DFT results

| Compound | Space group | Case | Theory | Remark | Result |
|---|---|---|---|---|---|
| elementary step NH₃* + Cl* → NH₂* + HCl* on Al/Ni-terminated NiAl(110) | - | - | harmonic transition-state theory on RPBE//rev-vdW-DF2 | - | common logarithm of the rate constant of the forward reaction in s⁻¹ per site, at 200 °C and unit coverages -1.6; common logarithm of the rate constant of the forward reaction in s⁻¹ per site, at 300 °C and unit coverages 0.8; common logarithm of the rate constant of the forward reaction in s⁻¹ per site, at 400 °C and unit coverages 2.4; log10(k_rev/s⁻¹) at 300 °C, per site at unit coverages 8.8 |
| the reaction SiHCl2* → SiHCl* + Cl* on Rh(111) | - | - | harmonic transition-state theory on RPBE//rev-vdW-DF2 | - | log10 of the forward rate coefficient in s⁻¹ at 200 °C 11.8; log10 of the forward rate coefficient in s⁻¹ at 300 °C 11.9; log10 of the forward rate coefficient in s⁻¹ at 400 °C 12.0; log10(k_rev/s⁻¹) at 300 °C, per site at unit coverages 7.6 |
| surface reaction BH₂OCH(CH₂N(CH₃)₂)(CH₃)(ads) → BHOCH(CH₂N(CH₃)₂)(CH₃)(ads) + H(ads) on Ni(111) | - | - | rev-vdW-DF2 | - | B-H separation at the saddle point for the dissociating bond 1.62 angstrom; imaginary frequency of the transition state (magnitude, rigid slab) 362 cm-1; net adsorbate charge at the transition state from Bader analysis -0.13 e; ΔZPE‡ (forward) -0.06 eV |
| clean p(2×2) Ge(100) with tilted (buckled) surface dimers and adsorbed C₂H₂ | - | molecular adsorption, coverage 0.78 nm⁻² | rev-vdW-DF2//r2SCAN+rVV10 | the same calculation in r2SCAN+rVV10 missed its lab check | binding energy to the surface (negative if bound) -1.67 eV |
| Al–O scission reaction between NH₃ and a water-solvated aluminum silicate cluster (Al(OH)₂(H₂O)-OSi(OH)₃) | - | 3 extra explicit H2O, [etchant] = 1 M, incoming ligand coordinates to the metal first | ωB97M-V/C-PCM//B3LYP-D4 | this method missed its lab check; includes the metal's uptake of water; the metal may hold too few waters; forms with a further bridge, which can be much lower, were left out | relative Gibbs energy of the post-reaction complex (25 °C, separated reactants as zero) 0.4 kJ/mol |
| a free-standing (001) film of 6 cation layers cut from antipolar orthorhombic (Pbca) ZrO2 | - | indexed on a 10.1 × 5.3 × 5.1 Å cell, at -3% biaxial strain, bare | r2SCAN+rVV10 | not checked against measurements | ECN of cation layer 1 from each surface, averaged over the two sides 5.1; ECN of cation layer 2 from each surface, averaged over the two sides 6.7; ECN of cation layer 3 from each surface, averaged over the two sides 6.8 |
| gaseous SiH3 | - | - | ωB97X-D3(BJ) | - | net dipole moment 0.01 D |
| α′-Ag₃In | Pm3̄m | DFT-r2SCAN optimised crystal structure | r2SCAN + Boltzmann transport with a constant mean free path | this method missed its lab check; the bands' parts of the mean Hall coefficient nearly cancel, so unequal scattering could change even its sign | low-field ordinary Hall constant at 295 K (positive if hole-like) -0.015 ×10⁻¹⁰ m³/C |
| amorphous SiO₂ with 4.1 OH/nm² | - | reaction O-H* + Ru(EtCp)(dmpd) → O-Ru(EtCp)* + Hdmpd (Ru(EtCp)(dmpd) = (2,4-dimethylpentadienyl)(ethylcyclopentadienyl)ruthenium) at a full inhibitor layer of trimethoxy(propyl)silane (bound by Si(nPr)(OMe)3 + H* → SiC5H13O2* + CH4O; 2.8 per nm²), less one molecule per cell,, 1.45 nm² of surface per supercell | rev-vdW-DF2//r2SCAN+rVV10 | not checked against measurements; one patch of a glass that a learned potential made; the slab has a lower form | ΔE‡ relative to the separated reactants 0.32 eV; barrier height measured from the adsorbed state 1.14 eV; transition-state energy difference between the inhibited and uninhibited surfaces (inhibited − uninhibited, each at its best site) 0.82 eV; adsorbed-product state energy with respect to the isolated reactants 0.21 eV; ΔE_rxn (separated reactants → separated products) 1.63 eV |
| aqueous-phase ligand exchange [Zn(H₂PO₄)(H₂O)₅]⁺ + H₂PO₄⁻ → [Zn(H₂PO₄)₂(H₂O)₃] + 2 H₂O | - | ligand, in any protonation state: phosphate | PBE0-D3(BJ)/SMD//B3LYP-D4 with no outer waters | the same calculation in ωB97M-V/SMD missed its lab check; the method's mean absolute error on like measurements is 8.8 log units | base-10 logarithm of the binding constant K at 25 °C 6.6 |
| V_O–N complex near the a-Al₂O₃/a-InGaZnO₄ interface | - | 1.5 Å into the a-InGaZnO₄ from interface 1 | TASK | one site in one model; the glass itself may hold the carrier; includes a wider rearrangement of the stack; the same calculation in HSE06 missed its lab check | (+1/-1) charge transition level above the VBM of amorphous InGaZnO₄ 0.78 eV |
| NiBi₃ | Pnma | relaxed using the r2SCAN functional, b the shortest axis and c the longest | LAK + Boltzmann transport with a constant mean free path | not checked against measurements; without dispersion, so weakly bound layers or chains may lie too far apart | three-axis-averaged transverse orbital Δρ/ρ(0) at Bℓ = 100 T nm (ℓ the mean free path) 3.2 %; three-axis-averaged transverse orbital Δρ/ρ(0) at Bℓ = 1000 T nm (ℓ the mean free path) 72 %; orbital magnetoresistance with field parallel to current (average of three axes, B times mean free path = 100 T nm) 1.6 %; orbital magnetoresistance with field parallel to current (average of three axes, B times mean free path = 1000 T nm) 23 % |
| (0001) surface of cobalt with all fcc hollow sites occupied by hydrogen atoms | - | reaction aniline → C6H6N* + H* (by C-H scission), at a gas pressure of 10 Pa, in a 0.84 nm² simulation cell | transition-state theory on rev-vdW-DF2//r2SCAN+rVV10 | this method missed its lab check on sticking probabilities; assumes that the H is carried off; with estimated vibrations | common logarithm of the net per-site reaction rate in s⁻¹ at 150 °C, competition from other reactions ignored -20.5; common logarithm of the net per-site reaction rate in s⁻¹ at 250 °C, competition from other reactions ignored -16.8; common logarithm of the net per-site reaction rate in s⁻¹ at 350 °C, competition from other reactions ignored -14.2; common logarithm of the net per-site reaction rate in s⁻¹ at 450 °C, competition from other reactions ignored -12.3 |
| the gas-phase dissociative electron attachment e⁻ + InMe(NHtBu) → InMe⁻ + NHtBu | - | - | ωB97M-V//ωB97X-D3(BJ) | not checked against measurements | thermochemical threshold at 0 K 1.27 eV |
| gas-phase dissociation AlCl(SMe) → Al(SMe) + Cl | - | - | PBE0-D3(BJ)//ωB97X-D3(BJ) | not checked against measurements | bond dissociation energy at 0 K 3.44 eV |
| a-In–Ga–Zn–O with cation ratio In:Ga:Zn = 1:1:4 | - | 12 Ga atoms, quenched, defect-free, sample ID 4 | r2SCAN | such values missed their lab check; a learned potential made the glass | avg. ⁷¹Ga QCC magnitude (C_Q, all sites) 15.5 MHz |